First-principles data

Crystal & Case & Functional & Remark & Result \\
\hline
reaction of the OH⁻ anion with Cd(OH)(H$_2$O)$_2$–SeH (model compound for CdSe) that cleaves the Cd–Se linkage in water & hydrolysis reaction, 3 additional explicit waters, etchant concentration 1 mol/L & ωB97M-V/SMD//B3LYP-D4 & this method missed its lab check; includes the metal's uptake of water; the metal may hold too few waters & electronic energy of the reactant complex relative to the separated reactants -112.5 kJ/mol; electronic energy of the transition state relative to the separated reactants (Cd-Se breaks) -48.1 kJ/mol; electronic energy of the product complex relative to the separated reactants -54.6 kJ/mol \\
H$_2$SO$_4$ attack on a Ga(OH)$_2$(H$_2$O)-NHGa(OH)$_2$(H$_2$O) cluster representing GaN with Ga–N bond rupture in aqueous medium & route starting with metal binding of the new group, in 1 M pre-associated etchant with 3 extra explicit solvent waters & ωB97M-V/SMD//B3LYP-D4 & this method missed its lab check; includes the metal's uptake of water; the metal may hold too few waters; forms with a further bridge, which can be much lower, were left out & electronic energy of the reactant complex relative to the separated reactants -147.2 kJ/mol; electronic energy of the first transition state relative to the separated reactants (Ga-O forms) -125.4 kJ/mol; electronic energy of the intermediate relative to the separated reactants (with the bond whole and a new group other than water on the metal) -169.1 kJ/mol; electronic energy of the product complex relative to the separated reactants -175.6 kJ/mol \\
the aqueous oxidation of the Si-Si bond of SiH-Si at a corner of a ten-atom cage cut from silicon and capped with H, as on a (111) face (a cluster model of silicon) by peracetic acid with HF & 3 further explicit waters, etchant at 1 mol/L, its parts already together, multistep oxidation & ωB97M-V/SMD//B3LYP-D4 & this method missed its lab check & electronic energy of the reactant complex relative to the separated reactants -32.6 kJ/mol; electronic energy of the first transition state relative to the separated reactants (Si-O forms and H transfer) 47.6 kJ/mol; electronic energy of the intermediate relative to the separated reactants (adduct) 50.8 kJ/mol; electronic energy of the second transition state relative to the separated reactants (Si-O forms, Si-Si breaks, O-O breaks and H transfer) 67.0 kJ/mol; electronic energy of the product complex relative to the separated reactants -503.2 kJ/mol \\
Si-O bond-breaking step in wet etching of low-k SiCOH (modeled by the Si(CH$_3$)(OH)$_2$-OSiH$_3$ cluster) by aqueous OH⁻ & associative pathway, 2 additional explicit waters, etchant concentration 1 mol/L & ωB97M-V/SMD//B3LYP-D4 & this method missed its lab check & electronic energy of the reactant complex relative to the separated reactants -79.8 kJ/mol; electronic energy of the first transition state relative to the separated reactants (Si-O forms) -27.6 kJ/mol; electronic energy of the intermediate relative to the separated reactants (adduct) -56.7 kJ/mol; electronic energy of the second transition state relative to the separated reactants (Si-O breaks) -45.7 kJ/mol; electronic energy of the product complex relative to the separated reactants -90.5 kJ/mol \\
aqueous-phase attack of H2O on the oxide of SiGe (modeled by the Ge(OH)$_3$-OSiH$_3$ cluster) with rupture of the Ge–O bond & A-type (associative) path, +1 explicit H2O, neat water & ωB97M-V/SMD//B3LYP-D4 & this method missed its lab check & electronic energy of the reactant complex relative to the separated reactants -36.5 kJ/mol; electronic energy of the first transition state relative to the separated reactants (Ge-O forms) -18.4 kJ/mol; electronic energy of the intermediate relative to the separated reactants (adduct) -27.3 kJ/mol; electronic energy of the second transition state relative to the separated reactants (Ge-O breaks and 2 H transfers) 23.5 kJ/mol; electronic energy of the product complex relative to the separated reactants -23.6 kJ/mol \\
reaction of the OH⁻ anion with Si(OSiH$_3$)(OH)$_2$–OSiH$_3$ (model compound for SiO$_2$) that cleaves the Si–O linkage in water & associative pathway, 4 additional explicit waters, etchant concentration 1 mol/L & ωB97M-V/SMD//B3LYP-D4 & this method missed its lab check & electronic energy of the reactant complex relative to the separated reactants -96.1 kJ/mol; electronic energy of the first transition state relative to the separated reactants (Si-O forms and H transfer) -40.6 kJ/mol; electronic energy of the intermediate relative to the separated reactants (adduct) -87.4 kJ/mol; electronic energy of the second transition state relative to the separated reactants (Si-O breaks) -60.5 kJ/mol; electronic energy of the product complex relative to the separated reactants -89.4 kJ/mol \\
Si-C scission in Si(OH)$_3$-C$_6$H$_5$ by H$_3$O⁺-mediated hydrolysis in water, modelling a low-k film before or after plasma exposure & 3 more waters included explicitly, 1 mol dm⁻³ etchant, proceeds directly with no adduct & ωB97M-V/SMD//B3LYP-D4 & this method missed its lab check; probably too high, as the hydronium must stay beside the bond & electronic energy of the reactant complex relative to the separated reactants -45.5 kJ/mol; electronic energy of the first transition state relative to the separated reactants (H transfer) 69.1 kJ/mol; electronic energy of the intermediate relative to the separated reactants (with the bond whole) 15.2 kJ/mol; electronic energy of the second transition state relative to the separated reactants (Si-O forms and Si-C breaks) 36.1 kJ/mol; electronic energy of the product complex relative to the separated reactants -130.9 kJ/mol \\
Ge-Si bond-breaking step in wet etching of SiGe (modeled by the GeH$_2$(SiH$_3$)-SiH$_3$ cluster) by liquid water & no extra explicit waters, [etchant] = 1 mol/L, direct path with no adduct formed & ωB97M-V/SMD//B3LYP-D4 & this method missed its lab check & electronic energy of the reactant complex relative to the separated reactants -9.7 kJ/mol; electronic energy of the transition state relative to the separated reactants (Ge-O forms, Ge-Si breaks and H transfer) 187.2 kJ/mol; electronic energy of the product complex relative to the separated reactants 2.6 kJ/mol \\